Calculated properties

rubidium bismuth copper sulfide Rb3Bi5Cu2S10 in Pnnm, orthorhombic by r2SCAN+rVV10 → average Bader charge of Rb 0.82 e, average Bader charge of Bi 1.36 e, average Bader charge of Cu 0.46 e, average Bader charge of S -1.02 e